Computed values

Crystal & Case & Functional & Remark & Adsorption energy (negative if bound) [eV] \\
\hline
pyridine adsorbed on α-cristobalite SiO2(101) with 2.4 OSiMe3 and 2.4 OH per nm² & coverage 0.61 per nm², intact & RPA@PBEsol//r²SCAN+rVV10 & not checked against measurements; one of several forms of this termination & -0.61 \\